{"compound": "tetragonal FeO", "space_group": "P4_2/mmc, No. 131", "method": "DFT-PBE", "remark": "not the ground state", "calculated band gap [eV]": 0.00}
{"compound": "monoclinic Ga3Al2AsSb4", "space_group": "Cm, No. 8", "method": "HSE06@PBE", "calculated band gap [eV]": 1.30}